[r²SCAN] W at the coincidence-lattice interface between Ir(111) and Si-terminated 3C-SiC(111), area per solute 0.77 nm², supercell with 4:3 surface cells, rotation angle 30°, in-plane strains in SiC of 1.9% and 1.9% (remark: not checked against measurements; an idealized interface, with no sites tried inside the SiC; the conductor would break within itself first): fracture-surface segregation energy of a solute in Ir, from a bulk substitutional site to the Ir fracture surface, negative if bound = -0.37 eV
[r²SCAN] Ta at the Σ7 symmetric tilt GB with (321) boundary plane and [-111] rotation axis in fcc Ir, solute coverage of one atom per 0.83 nm² (remark: not checked against measurements): segregation energy to the free surface, referenced to a substitutional solute in bulk Ir, without solute migration to another surface site after cleavage (negative favours segregation) = 0.10 eV